First-principles data

Cu(111) (clean surface), Si(NCO)4 adsorbed, 0.88 nm² cell by optB88-vdW//r2SCAN+rVV10 (remark: not checked against measurements) => non-dissociative adsorption energy (negative if bound) -0.74 eV
W(110) (clean surface), bis(diethylamino)silane adsorbed on a full inhibitor layer of butanethiol (bound by BuSH → C4H9S* + ½ H2; 6.1 per nm²), 1.48 nm² cell by rev-vdW-DF2//r2SCAN+rVV10 (remark: not checked against measurements) => non-dissociative adsorption energy (negative if bound) -0.41 eV
Co(0001) (clean surface), bis(ethylbenzene)molybdenum adsorbed, 1.47 nm² cell by RPBE//r2SCAN+rVV10 (remark: not checked against measurements; a structure isn't fully relaxed; the adsorbed molecule has a nearly broken bond) => non-dissociative adsorption energy (negative if bound) 1.40 eV
Ru(0001) (clean surface), tricarbonyl(trimethylenemethane)ruthenium adsorbed on a full inhibitor layer of 1-octanethiol (bound by OctSH → C8H17S* + ½ H2; 5.7 per nm²), less one molecule per cell,, 1.57 nm² cell by r2SCAN+rVV10 (remark: not checked against measurements; the reference layer relaxed to a lower form) => non-dissociative adsorption energy (negative if bound) -0.38 eV
amorphous HfO2 with 6.7 F per nm², MoO2Cl2 adsorbed on a full inhibitor layer of (dimethylamino)trimethylsilane (bound by SiMe3(NMe2) + F* → C2H6N* + SiC3H9F; 2.5 per nm²), 1.19 nm² cell by r2SCAN+rVV10 (remark: not checked against measurements; includes a rearrangement of the surface; one patch of a glass that a learned potential made; the slab has a lower form) => non-dissociative adsorption energy (negative if bound) -1.37 eV
Mo(110) (clean surface), H2 adsorbed on a full inhibitor layer of methanesulfonic acid (bound by MeSO3H → CH3SO3* + ½ H2; 5.9 per nm²), 1.54 nm² cell by r2SCAN+rVV10 (remark: this method missed its lab check on layers' densities and losses) => non-dissociative adsorption energy (negative if bound) -0.34 eV
bare TiN(100) slab, RuO4 adsorbed on a full inhibitor layer of methanethiol (bound by MeSH → CH3S* + ½ H2; 6.2 per nm²), 1.78 nm² cell by r2SCAN+rVV10 (remark: not checked against measurements) => non-dissociative adsorption energy (negative if bound) -2.23 eV
methylated amorphous SiO2 with 2.8 × 10¹⁴ Si-CH3/cm² and 1.4 × 10¹⁴ OH/cm² (SiOCH model), tricarbonyl(trimethylenemethane)ruthenium adsorbed on a full inhibitor layer of (3-aminopropyl)triethoxysilane (bound by APTES + H* → SiC7H18NO2* + C2H6O; 0.7 per nm²), 1.45 nm² cell by ωB97M-V//r2SCAN+rVV10 (remark: not checked against measurements; one patch of a glass that a learned potential made; the slab may have a lower form) => non-dissociative adsorption energy (negative if bound) -0.71 eV